We ran r²SCAN (VASP) on O/Ru(1 ML)/Pt(111) (7 L O2 dosed at 600 K) and found that its ΔE_ads for the last O atoms to adsorb is -3.21 eV and its average adsorption energy per O atom is -3.22 eV. We ran r²SCAN (VASP) on oxygen on the (0001) face of titanium after a 1000-langmuir dose of O2 at 300 K and found that its ΔE_ads for the last O atoms to adsorb is -4.74 eV and its average adsorption energy per O atom is -5.74 eV.